When orthorhombic ScPd2Ga2 [Pmmn] is calculated with r²SCAN, the worst-axis ρ_0λ is 19.3 ×10⁻¹⁶ Ω m². When langasite-type La3Ga5HfO14 is calculated with r²SCAN, the formation energy per atom is -2.9 eV atom⁻¹. When rhombohedral Ti3V2Sb(PO4)6 [R3] is calculated with r²SCAN+U, the absolute local spin moment on V including SOC is 2.31 μB and the total spin magnetic moment with spin-orbit coupling is 5.00 μB per formula unit. When α-copper(II) hypophosphite is calculated with r²SCAN+rVV10, the J_s is 0.10 T. We ran r²SCAN on Cu4InGa [C2/m] and found that its NN Cu–Ga separation is 2.42 Å, its nearest-neighbour spacing d(Cu–Cu) is 2.48 Å and its NN Cu–In separation is 2.63 Å. We ran r²SCAN + spin-orbit coupling on monoclinic C12H18MoN4O4 [Cc] and found that its r2SCAN-calculated gap including spin-orbit effects is 3.73 eV. When hexagonal Sc6ZnAs2 [P-62m] is calculated with r²SCAN, the J_s is 0.39 T and the DOS spin polarization at E_F is 60 %. When orthorhombic Ta6NiRh5 [Immm] is calculated with r²SCAN, the EFG V_zz (Ni) is -0.71 ×10²¹ V/m², the nickel electric field gradient (EFG) asymmetry parameter is 0.06, the magnitude of the Ni quadrupole coupling constant is 2.79 MHz and the highest Ni NQR frequency is 1.40 MHz. We ran r²SCAN+rVV10 on W3MoTe6Se2 [P-6m2] and found that its calculated electronic band gap is 0.1 eV. We ran r²SCAN on tetragonal PaPu4O10 [I4/m] and found that its J_s is 1.00 T and its DOS spin polarization at E_F is 100 %. When cubic Nb6InSn [Pm-3] is calculated with r²SCAN, the wavelength at the reflectance minimum is 520 nm and the minimum reflectance of the dip is 54 %. When monoclinic Sm3Pt7Sb4 [C2/m] is calculated with r²SCAN, the worst-axis ρ_0λ is 40.3 ×10⁻¹⁶ Ω m². When triclinic BaP15 [P-1] is calculated with r²SCAN+rVV10, the EFG V_zz (Ba) is -8.06 ×10²¹ V/m², the barium electric field gradient (EFG) asymmetry parameter is 0.36, the magnitude of the Ba quadrupole coupling constant is 46.0 MHz and the highest Ba NQR frequency is 23.5 MHz. When orthorhombic Sr2ZnO3 [Immm] is calculated with r²SCAN, the modulus of rigidity is 51.9 GPa, the modulus of elasticity is 133 GPa, the Poisson's ratio is 0.28, the ρ is 5.35 g/cm³, the incompressibility K is 99.7 GPa and the universal anisotropy factor A_U is 0.83. When orthorhombic ScPdSi2 [Cmcm] is calculated with r²SCAN, the modulus of rigidity is 58.8 GPa, the modulus of elasticity is 154 GPa, the Poisson's ratio is 0.31, the ρ is 5.25 g/cm³, the incompressibility K is 129 GPa and the universal anisotropy factor A_U is 0.28. We ran r²SCAN on HfTiIn2 [P4/mmm] and found that its EFG V_zz (Hf) is 10.5 ×10²¹ V/m², its hafnium electric field gradient (EFG) asymmetry parameter is 0.00, its magnitude of the Hf quadrupole coupling constant is 855 MHz, its highest Hf NQR frequency is 183 MHz, its EFG V_zz (Ti) is 2.88 ×10²¹ V/m² and its titanium electric field gradient (EFG) asymmetry parameter is 0.13.